Simulation summary

At the RPBE//rev-vdW-DF2 level, the reaction NiCl2* + Al* → AlCl* + NiCl* on Al/Ni-terminated NiAl(110) precovered with 12.8 Al per nm² (A = 0.94 nm²) (remark: it may split as it lands; the surface itself rearranges; the barrier may be too low, as DFT didn't follow the whole path; a lower minimum lies just before the saddle; DFT didn't follow the whole path; the top lies below the separated reactants or products) shows an activation energy E_a (reference: reactants adsorbed separately) of -0.06 eV. At the r²SCAN on PBEsol geometries level, Co randomly substituted for Al in aluminum (Fm-3m) (2.9 defects per 100 lattice sites, initialized ferromagnetically) (remark: this functional tends to overestimate metals' moments) shows a mean absolute value of the on-site magnetic moments m_i of 0.01 Bohr magnetons and a maximum magnitude of the on-site magnetic moment of 0.64 Bohr magnetons.